With r²SCAN, we obtain for P substituting for Co at the coincidence interface of Si-terminated CoSi2(111) with N-terminated WC-type TaN(0001) (most stable site, solute coverage 1 atom per 0.86 nm², 7:12 coincidence cell, 10.9° rotation, TaN strained -2.2% and -2.2%) (remark: an idealized interface, with no sites tried inside the TaN; a lower structure may exist; the clean interface may be only metastable) a shortest P-Si distance from the solute of 2.32 Å, a shortest P-N distance from the solute of 2.71 Å, a Bader charge of the P solute of -1.63 e and a Voronoi volume of the P solute of 13.3 Å³.

With r²SCAN, we obtain for WSi$_{2}$ (C11b), (112)[1$\bar{1}$0] symmetric tilt GB, P on Si site (most favorable segregation site, 1 solute per 0.82 nm²) a shortest P-Si distance from the solute of 2.28 Å, a shortest P-W distance from the solute of 2.42 Å, a Bader charge of the P solute of -1.08 e and a Voronoi volume of the P solute of 15.9 Å³.